Calculated properties

According to DFT-r2SCAN, rhombohedral NbZr$_4$N$_5$ (R$\bar{3}$m) has a density of states within about 0.4 eV of the Fermi level of 0.333 states/eV per atom.
According to MACE-MPA-0 (machine-learned potential), tetragonal FeCuCa$_2$O$_3$Se (P4/nmm) (remark: without LO-TO splitting) has a highest zone-center phonon of 677 cm-1.